Compound; Case; Theory; Remark; Tensile surface stress along the 7.13 Å in-plane lattice vector (compression negative) [N/m]; Surface stress f⊥ (perpendicular to the 7.13 Å cell edge, positive for tension) [N/m]; abs. shear surface stress (along the 7.13 Å cell axis) [N/m]
t-HfO2 (101) slab in vacuum (P42/nmc, 5 cation layers); indexing cell: 3.6 × 3.6 × 5.2 Å, surface substitution: O → 2 F, count on each face: 4 per 45 Å² cell; r2SCAN+rVV10; "not checked against measurements; it may have no barrier to the lower form; only metastable"; 1.28; 0.58; 0.16